{"formula": "monoclinic AgCaScSrTe₄", "sg": "P2/m", "xc": "r2SCAN", "remark": "doubtful: the cell and its end members may not have kept one structure", "energy of mixing from Ca2ScAgTe4 and Sr2ScAgTe4 in the P2/m structure [meV/atom]": -14.23}